Simulation summary

orthorhombic AgInS2 (silver indium sulfide) [Pna21] | r²SCAN+rVV10 | shear modulus of elasticity: 14 GPa | Young's modulus (Y): 38 GPa
trigonal BaCa8Pd [P-31m] | r²SCAN | shear modulus of elasticity: 9 GPa | Young's modulus (Y): 24 GPa
monoclinic C5V6 [C2/m] | r²SCAN | shear modulus of elasticity: 185 GPa | Young's modulus (Y): 444 GPa
rhombohedral ErNaO2 [R-3m] | r²SCAN | shear modulus of elasticity: 63 GPa | Young's modulus (Y): 156 GPa
cubic Al3Cu9Ge [P-43m] | GGA-PBEsol | shear modulus of elasticity: 65 GPa | Young's modulus (Y): 170 GPa
orthorhombic Mn2O9Pb2Si2 [Pca21] | r²SCAN+U | shear modulus of elasticity: 46 GPa | Young's modulus (Y): 116 GPa
ε-titanium monoxide | r²SCAN+U | shear modulus of elasticity: 134 GPa | Young's modulus (Y): 325 GPa
hexagonal Pa3RhSn3Tc2 [P-62m] | r²SCAN | shear modulus of elasticity: 50 GPa | Young's modulus (Y): 135 GPa